[r²SCAN] m-ZrO2, Cl-Si pair (Cl(O)–Si(Zr)), charge -1, on the O site with 3 Zr at 2.05 to 2.16 Å (remark: such values missed their lab check, which had only other elements): initial-state Zr 3d binding-energy shift from the perfect crystal (one atom 2.8 Å from the defect's centre) = -0.06 eV, initial-state Zr 3d binding-energy shift from the perfect crystal (one atom 3.4 Å from the defect's centre) = 0.03 eV, initial-state Zr 3d binding-energy shift from the perfect crystal (one atom 3.5 Å from the defect's centre) = -0.44 eV, initial-state Zr 3d binding-energy shift from the perfect crystal (one atom 3.6 Å from the defect's centre) = -0.34 eV, initial-state Zr 3d binding-energy shift from the perfect crystal (one atom 4.1 Å from the defect's centre) = -0.41 eV